Calculated properties

Q: What does r2SCAN give for Y4AsO4Cl (space group P2/m, no. 10) (+1% [010] uniaxial strain)?
A: The CBM effective mass is 0.72 m_0.

Task: estimate the GLLB-SC result for Ga3AlAs4 (space group P3m1, no. 156).
Answer: CBM effective mass 0.10 m_0

Q: What does r2SCAN give for SnGe3S4 (space group Pm)?
A: The CBM effective mass is 0.25 m_0.

Task: estimate the optB88-vdW result for m-hafnium oxide (-3% [001] uniaxial strain).
Answer: CBM effective mass 1.35 m_0

Task: estimate the mBJ result for ZrSnO4 (space group C2, no. 5).
Answer: CBM effective mass 0.92 m_0

Q: What does r²SCAN+D3(BJ)-ATM give for Bi4O3Se3 (space group C2)?
A: The CBM effective mass is 0.32 m_0.

Task: estimate the mBJ result for AlSb (space group F-43m) (+1.5% biaxial strain in the (110) plane).
Answer: CBM effective mass 0.20 m_0
In experiments on unstrained AlSb (F-43m), the electron mass is 0.3 m_e (approximate).

Task: estimate the PBEsol result for 14H-SiC (space group P3m1).
Answer: CBM effective mass 0.46 m_0
Experiment gives SiC (phase not stated) an electron mass of 0.6 m_e.

Q: What does r2SCAN give for Zn3S2Se (space group I-4m2, no. 119) (biaxial ε∥ = -1%, (001) plane)?
A: The CBM effective mass is 0.17 m_0.

Task: estimate the PBEsol result for KInSe2 (space group P-4m2).
Answer: CBM effective mass 0.20 m_0

Q: What does LDA give for W4S3Se5 (space group P3m1, no. 156) (+2% biaxial (0001) strain at constant perpendicular cell length)?
A: The CBM effective mass is 0.48 m_0.

Task: estimate the RPBE result for rubidium hexafluorohafnate (space group P-3m1, no. 164).
Answer: CBM effective mass 0.56 m_0